{"formula": "orthorhombic lanthanum sulfide", "sg": "Fddd", "measured": "La2S3 (phase not stated): band gap = 2.91 eV", "xc": "hybrid DFT (HSE06)", "calculated band gap [eV]": 3.10}
{"formula": "trigonal AgAu", "sg": "P-3m1", "case": "neutral Au vacancy, 36-atom supercell, Au-rich conditions", "xc": "DFT (PBEsol)", "defect formation energy [eV]": 0.68}